{"formula": "RhAl", "sg": "Pm-3m", "case": "vacancy-assisted Co migration, on Rh's site, paired with a vacancy of Rh", "xc": "RPBE on r²SCAN geometries", "Co magnetic moment in the lowest-energy configuration [μB]": 0}
{"formula": "amorphous InGaZnO4 with a surface OH concentration of 6.9 per nm²", "case": "reaction O-H* + O-SiMe2(NMe2)* → (O)2SiMe2* + HNMe2 (later ligand exchange; following O-H* + SiMe2(NMe2)2 → O-SiMe2(NMe2)* + HNMe2; the grafted Si is bonded to one O of the surface), 1.16 nm² cell", "xc": "ωB97M-V//r²SCAN+rVV10", "remark": "r2SCAN+rVV10 missed its lab check on barriers; a higher saddle may lie on the way; may be largely strain; one patch of a glass that a learned potential made; other bonds change too; the path ends above the lowest product, and the step's own rise may be far lower; the saddle covers only part of the step", "ΔE‡_overall, largest rise from any state to a subsequent one, desorption step included [eV]": 1.17}
{"formula": "SiC", "sg": "P63mc", "case": "O_C at the Si core of the vacancy-type Frank partial, 4H polytype, Burgers vector 1/4[0001], line along ⟨11-20⟩, fault plane (0001), lowest core structure found, one defect per 12.3 Å of line", "xc": "HSE06 on r²SCAN geometries", "remark": "the same calculation in r2SCAN missed its lab check in Si", "segregation energy to the dislocation with E_F at VBM + 0.59 eV, sign chosen so that positive means attraction [eV]": 0.78, "segregation energy to the dislocation with E_F at VBM + 2.27 eV, sign chosen so that positive means attraction [eV]": 2.74}
{"formula": "reaction SiH2I2* → SiH2I* + I* on Ni-terminated δ-Ni2Si(100) (axes b < a < c) precovered with 5.7 Cl per nm²", "case": "1.05 nm² cell", "xc": "rev-vdW-DF2", "TS Si···I distance (bond cleavage) [angstrom]": 3.35, "magnitude of the imaginary vibrational wavenumber at the saddle point, slab kept rigid [cm^-1]": 53, "net charge on the adsorbate at the saddle point (Bader partitioning) [e]": 0.13, "zero-point energy contribution to the forward activation barrier [eV]": -0.03}